First-principles data

rhombohedral Co3PtGeSi3 (space group R3) was studied in SCAN (remark: doubtful: it includes the strain energy of another functional's geometry), where its E_f equals -0.39 eV/atom.

Within GGA-PBEsol, L12 Ni3Fe (space group Pm-3m) is found to have an average DOS within approximately ±0.2 eV of the Fermi level of 0.746 states/eV per atom, a spin polarization near EF of -59.04 % and a maximum spin magnetic moment on a single atom of 2.862 μ_B. As measured, it has an ordered moment of 2.99 μB (Cu3Au type, for Fe, ordered state).

rhombohedral Bi3Sb (space group R3m) (+1.5% biaxial strain in the (0001) plane) was studied in PBEsol+D3(BJ), where its volume per atom equals 32.6 A^3/atom.

TiNi2Al (space group Fm-3m) was studied in GGA-PBEsol, where its bulk modulus B equals 180 GPa.